Simulation summary

GGA-PBEsol predicts that RbKPb2I6 (P4/mmm) has a formation energy of -1.07 eV/atom.